formula & space group & system & functional & remark & result \\
\hline
amorphous HfO2 with 6.7 OH per nm², after replacing 5.0 OH per nm² by Cl & - & reaction OH(surface) + 1/2 Cl2(g) → Cl(surface) + 1/2 O2(g) + 1/2 H2(g), 1.20 nm² cell & RPBE//r2SCAN+rVV10 & not checked against measurements; a rebuilt layer, which a real surface needn't reach; one patch of a glass that a learned potential made & avg. reaction energy, zero to current coverage 1.23 eV \\
the gas-phase dissociative ionization e⁻ + THF → C4H7O (SMILES [CH]1CCCO1) + H⁺ + 2 e⁻ & - & parent molecule: tetrahydrofuran & B2GP-PLYP-D3(BJ)//ωB97X-D3(BJ) & this method's mean absolute error is over its lab check's limit & thermochemical onset at 0 K 17.42 eV \\
organosilicate glass (SiCOH) in porous form (methyl:Si = 2:3, cell formula Si27C18O45H54) & - & reaction Si-O + HF → Si-F + H-O of one molecule with one Si-O bond, one representative site, d(Si–O) = 1.62 Å, ∠Si–O–Si = 139°, attacked Si bound to 3 O + 1 C, leaving O to 2 Si & PBE0-D3(BJ) on r2SCAN+rVV10 geometries & not checked against measurements; the glass is a bond-switching model & ΔE(free molecule + empty glass → pre-reaction complex) -0.46 eV \\
zincblende SiGe & - & H_{i}, chemically ordered alloy, total spin moment of 0 μ_B in the +1 charge state and 1 μ_B in the 0 charge state, with the 0 state in a metastable geometry & HISS & one charge is never the lowest (negative U); such barriers missed their lab check, and real ones can be far lower & Marcus electron-capture barrier, q = +1 0.09 eV; Marcus barrier for hole capture in charge state 0 2.29 eV \\
an extra K atom in borophosphosilicate glass with three B and two P to 14 Si & - & charge +1, mean over cells & r2SCAN meta-GGA & the glass is a bond-switching model & Bader charge of K in the initial state of the migration 0.91 e; net spin moment at the start of migration 0 μB; nearest-neighbour distance of K in the initial state of migration 2.54 Å; elastic strain energy of the glass network at the start of migration 0.33 eV \\
Cu at the Ir Σ3 (112)[1-10] symmetric tilt GB (fcc) & - & 0.72 nm² per solute atom & r2SCAN meta-GGA & only its sign was checked against measurements & Rice-Wang change in cleavage work per impurity atom (negative when embrittling), impurity at its minimum-energy site on either cleaved surface -0.67 eV; change in ideal work of separation per area, solute in its most stable free-surface site on either side -0.15 J/m2 \\
bare α-Al2O3(0001) & - & O atom (bonded to C, and to Al of the surface) of intact adsorbed HCOOH, coverage 0.73 per nm² & r2SCAN ΔSCF on r2SCAN+rVV10 geometries & at best metastable, as a reacted form is lower; less sure, as electrons probably drifted into a level that the hole pulls down & O 1s XPS peak position on a binding-energy scale zeroed at the adsorbate-free surface's vacuum level and calibrated with one measured line 539.59 eV; ΔEB(O 1s) relative to the substrate line 4.26 eV; final-state contribution to the O 1s core-level shift relative to the substrate peak 0.78 eV \\
H-covered AlN(0001)-2×2 with N adatoms & - & reaction H* + H* → H2(g) (recombinative desorption) at an adatom and the nearest rest atom (N-H and Al-H), simulation box cross-sectional area: 1.00 nm2 & HSE06-D3(BJ)//r2SCAN+rVV10 & not checked against measurements & E(separated products) − E(initial state) 3.02 eV; reaction energy (to the adsorbed products, before desorption) 2.81 eV; ΔE for desorption of the volatile product 0.21 eV \\
Mg/Ti co-substituted wurtzite AlN with cation-site fractions of 8.33% Mg and 8.33% Ti & - & (0001) thin film under -2% biaxial strain, one quasirandom Al40Mg4Ti4N48 supercell & r2SCAN+rVV10 & not checked against measurements & low-frequency dielectric constant for E ⊥ c, clamped cell 8.27; static k value along c at fixed strain 10.30 \\
amorphous Si2N2O surface terminated with 1.7 NH2, 3.4 OH and 3.4 NH groups per nm² & - & reaction N-H* + Ru(EtCp)2 → N-Ru(EtCp)* + EtCpH (Ru(EtCp)2 = bis(ethylcyclopentadienyl)ruthenium), 1.18 nm² of surface per supercell & ωB97M-V//r2SCAN+rVV10 & r2SCAN+rVV10 missed its lab check on barriers; its edge-sharing tetrahedra may be unusually reactive; one patch of a glass that a learned potential made; the slab has a lower form & ETS − EIS, with the adsorbed state as initial state (IS) 2.65 eV; transition-state energy referenced to the reactants at infinite separation 1.60 eV \\
cyclo[CH(SiH)CHCHCHCH] adsorbed on Si-terminated C54-TiSi2(111) & - & - & r2SCAN+rVV10//rev-vdW-DF2 & the same calculation in rev-vdW-DF2 missed its lab check & ΔEf (vs. SiH4(g), CH4(g), H2(g)) 6.04 eV \\
Ru(0001), with a full layer of H in fcc hollows & - & F atom (in ClF; bonded to Cl) of reacted ClF3 (split into ClF2 (on Ru) and F (on Ru)), coverage 0.99 per nm² & r2SCAN+rVV10 & other products may be lower & F-Cl bond distance 1.72 Å; vertical position with respect to the top non-H surface atom prior to adsorption 3.1 Å \\
Pt(111)/w-Al0.67Sc0.33N(0001)/Pt(111) capacitor in short circuit & - & 8 cation planes thick, ordered alloy with zigzag chains of the rarer cation, at +2% biaxial strain, fcc Pt strained to fit the film, abrupt single-domain model & r2SCAN+rVV10 & the same calculation in HSE06 missed its lab check & electron SBH at the interface on the tail side of the polarization vector 1.60 eV; electron barrier height for polarization directed toward the interface 1.70 eV; hole barrier Φh at the interface with negative bound polarization charge 1.18 eV; depth of the valence-band maximum below the electrode Fermi level (P toward the interface) 1.08 eV \\
polar orthorhombic (Pca21) Hf0.5Zr0.5O2 with La on 3.12% of the cation sites, Y on 3.12% of the cation sites and compensating vacancies on 1.56% of the O sites & - & stress-free, one quasi-random Hf15Zr15LaYO63 cell, single domain, axis 1 the long one and 3 along the polarization as counted from fluorite & r2SCAN meta-GGA & not checked against measurements & elastic tensor component C44 86 GPa; elastic tensor component C55 80 GPa; elastic tensor component C66 114 GPa \\
a-InGaZnO4 (low density, 4.75 g/cc) & - & O atom (of a hydroxyl; neighbours Ga at 1.93 Å (which has 4 O), In at 2.13 Å (5 O); H at 1.000 Å; 1.0 Å from the defect) at interstitial H (charge -1; as a hydroxyl; nearest metals Ga at 2.4 Å, In at 2.5 Å, Zn at 2.7 Å, In at 2.9 Å and In at 3.0 Å) & r2SCAN ΔSCF & a learned potential made the glass; metals trap two of the electrons, and in HSE06 such forms are almost never as stable as charge +1; without the cell's charged background, about 0.2 eV higher per unit of positive charge & EB(O 1s) − ⟨EB(O 1s, defect-free film)⟩ 0.66 eV \\
the aqueous oxidation of the Si-B bond of SiH2(OH)-BH3⁻ (a cluster model of boron-doped silicon) by H2O2 & - & 3 further explicit waters, etchant at 1 mol/L, one-step oxidation & LC-ωPBE-D3(BJ)/SMD//B3LYP-D4 & this method missed its lab check & ΔG of the reactant complex vs. separated reactants (25 °C) 25.6 kJ mol⁻¹; Gibbs energy of the transition state relative to the separated reactants (Si-O forms, B-O forms, Si-B breaks, O-O breaks and H transfer, 25 °C) 171.1 kJ/mol; Gibbs energy ΔG of the post-reactive complex relative to the reactants at infinite separation (25 °C) -454.6 kJ mol⁻¹ \\
Mg2Cu3Si & P63/mmc & (10-11) single crystal, in-plane transport perpendicular to [-12-10], fully diffuse surface scattering (p = 0) & r2SCAN + a Boltzmann size-effect model & not checked against measurements; its bulk resistivity comes from a calculation that missed its lab check & thin-film resistivity at 295 K and 5 nm thickness 15.7 μΩ-cm; thin-film resistivity at 295 K and 10 nm thickness 11.3 μΩ-cm; thin-film resistivity at 295 K and 20 nm thickness 8.64 μΩ-cm \\
loss of one CH3C(CH2)CH3 ligand from Ti(CH3C(CH2)CH3)F3* to form TiF3* and CH3C(CH2)CH3* on aluminum-terminated Al3Ti(110) & - & - & rev-vdW-DF2 & this method missed its lab check; no saddle was found on the path & energy of the highest point on the proposed path relative to the adsorbed reactant 0.68 eV \\
Mo on Hf's site in a stack of monoclinic HfO2(010) between Mo(110) electrodes & - & 2.2 Å from the outermost atomic plane of the electrode at interface 1, coordinated by 1 Mo and 5 O, 9.4×10¹³ cm⁻² & LAK & one site in one model; includes a wider rearrangement of the stack; not checked against measurements & formation energy at the electrode's Fermi level (against bcc Mo and hcp Hf) 3.39 eV \\
a free-standing (100) film of 6 cation layers cut from monoclinic (P21/c) Hf0.5Zr0.5O2 & - & Hf and Zr in alternate planes, with 1 × (3 O replaced by 2 N) on each face per 27 Å² cell & r2SCAN+rVV10 & not checked against measurements & mean cation–anion bond length in cation layer 1 (numbered from the surface, average of the two faces) 2.048 Å; mean cation–anion bond length in cation layer 2 (numbered from the surface, average of the two faces) 2.151 Å; mean cation–anion bond length in cation layer 3 (numbered from the surface, average of the two faces) 2.135 Å \\
the reaction CH3CH(CH3)OH* → CH3CH(CH2)OH* + H* on Mo(110) & - & - & harmonic transition-state theory on RPBE//rev-vdW-DF2 & - & log10 of the forward rate constant in s⁻¹ at 200 °C 3.6; log10 of the forward rate constant in s⁻¹ at 300 °C 5.1; log10 of the forward rate constant in s⁻¹ at 400 °C 6.2; log10 of the site-normalized backward rate constant in s⁻¹ at unit coverages, 300 °C 3.6; common logarithm of the reaction probability per molecule striking the surface from the gas at 300 °C -11.0 \\
SiH3F/MoSi2(110) (tetragonal phase, Mo/Si-terminated) & - & - & rev-vdW-DF2 & - & change in zero-point energy upon adsorption -0.06 eV; Bader charge on the adsorbate (net) -0.47 e; work function shift on adsorption at 1 adsorbate per 1.25 nm² 0.41 eV; ω_max of the adsorbate (harmonic) 2104 cm-1 \\
benzotriazole adsorbed on TiN(111), with a full layer of O in the places of the next N & - & coverage 1.08 per nm², intact & r2SCAN+rVV10 & an idealized termination; a bond of the surface opens & shortest N(adsorbate)-Ti(surface) bond length 2.15 Å; largest N-N bond length change, adsorbed minus free molecule 0.044 Å \\
NiSi (nickel monosilicide) & Pnma & Ir_{Si} & r2SCAN meta-GGA & not checked against measurements & formation energy above that of the most favorable Ir site, at the Ni-rich extreme where the formation energy of a native defect falls to zero 1.38 eV; formation energy above that of the most favorable Ir site, at the Si-rich extreme where the formation energy of a native defect falls to zero 5.59 eV; E_f − E_f,min for Ir sites at mid-range chemical potentials 3.48 eV \\
(101) face of alpha-cristobalite SiO2 carrying 4.9 hydroxyls per square nanometre as single silanols & - & I atom (in H2HfI2N; bonded to Hf; one of 2 alike) of the adsorbed product of the step O-HfI3* + NH3 → O-HfI2(NH2)* + HI (earlier: HfI4 binds at O-H and loses I as HI), adsorbed at an areal density of 0.61/nm² & r2SCAN on r2SCAN+rVV10 geometries & the product may have lower forms & net Bader charge of the iodine atom in the ground state -0.54 e; Bader charge on I in the core-hole state, including the charge of the hole 0.16 e; Bader electrons gained by the adsorbate upon core-hole creation (overestimates the charge transfer) 0.13; highest minus lowest initial-state I 3d5/2 core-level shift (CLS) among like atoms 0.25 eV \\
solid YF3 & Pnma & etch reaction YF3(s) + Hacac(g) → YF2(acac)(g) + HF(g) & rev-vdW-DF2//r2SCAN+rVV10 & only r2SCAN+rVV10 has a lab check's verdict & overall reaction energy per atom removed 3.37 eV \\
an isolated pair of neutral Be and Cd atoms & - & lowest electronic state found, classical scattering by the repulsive part of the potential, by centre-of-mass energy & scalar-relativistic ωB97M-V & not checked against measurements & diffusion cross section at 100 eV 2.37 Å²; diffusion cross section at 300 eV 1.30 Å²; diffusion cross section at 1000 eV 0.567 Å²; diffusion cross section at 3000 eV 0.237 Å² \\
hydroxylated wurtzite ZnO(0001) (5.6 bridging OH/nm²) & - & reaction O-H* + RuO4 → O-RuO3(OH)*, 1.08 nm² of surface per supercell & optB88-vdW//r2SCAN+rVV10 & r2SCAN+rVV10 missed its lab check on barriers; a higher saddle may lie on the way; the path was followed in a higher electronic state; the polar slab has an unscreened field & transition-state energy referenced to the reactants at infinite separation -0.68 eV \\
C–H scission of CpH* to (Cp)* and H* over the HfN(100) facet terminated by hafnium and nitrogen & - & - & harmonic transition-state theory on RPBE//rev-vdW-DF2 & the program warned about an electronic state & log10 of the forward rate constant in s⁻¹ at 200 °C 5.8; log10 of the forward rate constant in s⁻¹ at 300 °C 7.2; log10 of the forward rate constant in s⁻¹ at 400 °C 8.3; log10 of the site-normalized backward rate constant in s⁻¹ at unit coverages, 300 °C -0.9; common logarithm of the reaction probability per molecule striking the surface from the gas at 300 °C -5.2 \\
beta-gallium sesquioxide & C2/m & As_{O}, oxygen site having 4 gallium neighbours, mean distance 2.01 Å, excess of spin-up over spin-down worth 0 μB at charge +5 and 1 μB at charge +4 & HSE06 + one-dimensional multiphonon theory & it has rearranged away from the named sites; the same atoms are lower as another defect; one charge is never the lowest (negative U); an unsure charge correction; the carrier changes its orbital on the way; from an extrapolated curve; near or past the s-wave limit, so it only shows fast capture; such values missed their lab check badly, and real capture can be far faster & electron-capture cross section of the +5 charge state at 300 K, direct multiphonon process 4.3e-13 cm²; electron-capture cross section of the +5 charge state at 150 K, direct multiphonon process 9.5e-13 cm²; electron-capture cross section of the +5 charge state at 450 K, direct multiphonon process 2.5e-13 cm²; direct multiphonon rate coefficient for electron capture at T = 300 K into the defect with initial charge q = +5 9.6e-06 cm³/s; Ea of the electron capture cross section around 300 K, defect initially in charge state +5 -0.03 eV \\
t-HfO2 (101) slab in vacuum (P42/nmc, 6 cation layers) & - & 3.6 × 3.6 × 5.2 Å cell setting, bare surfaces, 1 Hf replaced by Be in the topmost cation layer and 1 O removed from the slab per 45 Å² cell & r2SCAN on r2SCAN+rVV10 geometries & the same calculation in r2SCAN+rVV10 missed its lab check; the doped film is only metastable; the doped film is only metastable with the dopants in the middle & segregation energy from the film's middle (negative if favorable) -2.098 eV per Be \\
oxygen vacancy near the a-Al2O3/a-InGaZn4O7 interface & - & 6.4 Å into the amorphous InGaZn4O7 from interface 1, total charge +1, reaction: H in the O vacancy → the vacancy + H on a nearby anion & HSE06 + transition-state theory with a kT/h prefactor & one path at one site in one model; not checked against measurements & lg(kf/s⁻¹), ZPE-corrected, at 125 °C 1.2; lg(kf/s⁻¹), ZPE-corrected, at 400 °C 6.2 \\